Computed values

crystal & space group & theory & remark & formation energy [eV/atom] \\
\hline
intermetallic Zr$_{3}$Ir & #223 & vdW-DF3-opt2 & doubtful: it includes the strain energy of another functional's geometry & -0.47 \\
Nb4VW3 & Cmmm & MACE-MPA-0 (machine-learned potential) & - & -0.02 \\
intermetallic HfZrAg$_{2}$ & #99 & SevenNet-0 (machine-learned potential) & - & -0.12 \\
ordered CdS0.2Te0.2Se0.6 & Cm, no. 8 & DFT (r2SCAN) & - & -0.59 \\
intermetallic ZrCd & #129 & DFT (PBEsol) & - & -0.15 \\
intermetallic RhPt & #129 & OFR2 & doubtful: it includes the strain energy of another functional's geometry & -0.02 \\
intermetallic Y$_{3}$Au$_{2}$Ag$_{3}$ & #189 & hybrid DFT (HSE06) & doubtful: it includes the strain energy of another functional's geometry & -0.57 \\
intermetallic Ag$_{5}$Cu$_{3}$ & #166 & DFT (r2SCAN) & - & 0.12 \\
intermetallic V$_{5}$MnRu$_{4}$ & #123 & DFT (PBEsol) & - & -0.25 \\
K$_{4}$CuAgSbBi & #8 & PET-OMAD-S (machine-learned potential) & - & -0.29 \\
TiSe2 & Pca21 & DFT (PBEsol) & - & -0.96 \\
intermetallic CoAg & #164 & r2SCAN+rVV10 & doubtful: it includes the strain energy of another functional's geometry & 0.27 \\
ordered Bi2S0.5Se0.5Te2 & Cm, no. 8 & DFT (r2SCAN) & doubtful: it includes the strain energy of another functional's geometry & -0.29 \\
intermetallic Zr$_{4}$Zn$_{2}$In$_{5}$ & #10 & DFT (PBEsol) & - & -0.35 \\
Zr$_{6}$CO$_{2}$ & #162 & hybrid DFT (HSE06) & doubtful: it includes the strain energy of another functional's geometry & -1.47 \\
intermetallic Co$_{6}$Pd$_{3}$PtNi$_{6}$ & #42 & PET-OMat-S (machine-learned potential) & - & 0.02 \\